First-principles data

compound, space group, functional, result
CrW2CN2, Amm2, PBE, average volume per atom 9.7 Å³ per atom
In4N2PAs, I-42m, r2SCAN, a 5.510 Å; lattice parameter c 10.96 Å; theoretical density 5.923 g cm⁻³; average nearest-neighbor distance 2.319 Å